Li2GeO3 [Cmc21]
functional: G0W0@r²SCAN (with r²SCAN's spin-orbit coupling added)
theoretical offset of the smallest direct gap above the band gap in G0W0 with SOC: 0.03 eV

hafnium germanate [I41/a]
functional: G0W0@r²SCAN (with r²SCAN's spin-orbit coupling added)
theoretical offset of the smallest direct gap above the band gap in G0W0 with SOC: 0.12 eV